## Cs₃Sb₇ (P6₃)
r²SCAN results
crystallographic density D_x: 3.99 g/cm³
energy above the convex hull of competing phases: 13 meV per atom
E_coh: 2.39 eV atom⁻¹

## SrHfBiN (P4/nmm)
HSE06 results
crystallographic density D_x: 7.78 g/cm³
energy above the convex hull of competing phases: 371 meV per atom

## MnCoP (P6̄2m)
r²SCAN results
crystallographic density D_x: 7.09 g/cm³
energy above the convex hull of competing phases: 34 meV per atom
E_coh: 4.39 eV atom⁻¹
density of states at the Fermi level: 0.36 per eV per atom

## Cu₂ZnGa₂S₅ (C222)
r²SCAN results
crystallographic density D_x: 4.36 g/cm³
energy above the convex hull of competing phases: 9 meV per atom
E_coh: 3.73 eV atom⁻¹

## lithium thioantimonate (Li₃SbS₄) (Pmn2₁)
r²SCAN results
crystallographic density D_x: 2.56 g/cm³
energy above the convex hull of competing phases: -30 meV per atom
E_coh: 3.38 eV atom⁻¹

## rock salt lutetium bismuthide (Fm3̄m)
r²SCAN results
crystallographic density D_x: 10.69 g/cm³
energy above the convex hull of competing phases: -310 meV per atom
E_coh: 4.22 eV atom⁻¹
density of states at the Fermi level: 0.11 per eV per atom

## lithium orthoniobate (Li₃NbO₄) (P6₃/mmc)
LDA results
crystallographic density D_x: 3.72 g/cm³

## AgMnCl₃ (R3̄)
r2SCAN+U+rVV10 results
crystallographic density D_x: 4.06 g/cm³
energy above the convex hull of competing phases: 20 meV per atom

## copper manganite (CuMn₂O₄) (Imma)
r²SCAN results
crystallographic density D_x: 5.32 g/cm³
energy above the convex hull of competing phases: 58 meV per atom
E_coh: 4.77 eV atom⁻¹
experiment: CuMn2O4 (Fd-3m): density 5270 kg/m³

## Cs₂PdTeO₅ (C2/m)
r²SCAN results
crystallographic density D_x: 5.89 g/cm³
energy above the convex hull of competing phases: 39 meV per atom
E_coh: 3.72 eV atom⁻¹

## zirconium trihydride (ZrH₃) (Pm3̄n)
PBE results
crystallographic density D_x: 5.46 g/cm³
energy above the convex hull of competing phases: 78 meV per atom
E_coh: 3.60 eV atom⁻¹
density of states at the Fermi level: 0.23 per eV per atom

## cubic Rb₂KYF₆
r²SCAN results
crystallographic density D_x: 3.39 g/cm³
energy above the convex hull of competing phases: 37 meV per atom
E_coh: 4.72 eV atom⁻¹